First-principles data

- 4H-SiC [P63mc], Nb on C's site, 4H polytype, quasi-cubic (k) C site, charge +1, Nb relaxed off the site, no free-carrier scattering, 1e20 defects/cm³, averaged over directions: PBEsol (partly with r²SCAN force constants) + T-matrix and Boltzmann transport (remark: the same calculation in r2SCAN missed its lab check on dopants that give free carriers; the defect's scattering is probably a little low; from a small supercell, whose images affect the defect strongly) phonon thermal conductivity at 300 K with mean free paths limited to 20 nm by boundary scattering 19.5 W m⁻¹ K⁻¹, phonon thermal conductivity at 300 K with mean free paths limited to 100 nm by boundary scattering 34.2 W m⁻¹ K⁻¹, phonon thermal conductivity at 300 K with mean free paths limited to 1000 nm by boundary scattering 53.7 W m⁻¹ K⁻¹